compound; symmetry; method; result
LaEu2SnN; P4/mmm; r²SCAN+rVV10; "Re(ε) at 633 nm 6.8; imaginary part of the dielectric function at 633 nm 13"
MgZr2; R-3m; r2SCAN; "L* 81; CIELAB red-green coordinate a* 3; b* -2; C* value in CIELAB color space 4"